First-principles data

Ba₂AlNbO₆ (barium aluminum niobate) (R3̄m, #166) was studied in r2SCAN, where its bulk elastic modulus equals 140 GPa. Na₂BeF₄ (disodium tetrafluoroberyllate) (P2₁/c, #14) was studied in r2SCAN, where its bulk elastic modulus equals 42 GPa. Within r2SCAN, Ni₃Rh₂B₂ (C2/m, #12) is found to have a bulk elastic modulus of 252 GPa. Within r2SCAN+rVV10, TaF₅ (tantalum(V) fluoride) (Pnma, #62) is found to have a bulk elastic modulus of 16 GPa. Within r2SCAN, LaRhC₂ (P4₁, #76) is found to have a bulk elastic modulus of 150 GPa. NbMnPd₆ (P4/mmm, #123) was studied in r2SCAN, where its bulk elastic modulus equals 187 GPa. BaErCuS₃ (Cmcm, #63) was studied in r2SCAN, where its bulk elastic modulus equals 61 GPa. Fe₅Pt₄ (I4/mmm, #139) was studied in r2SCAN, where its bulk elastic modulus equals 207 GPa.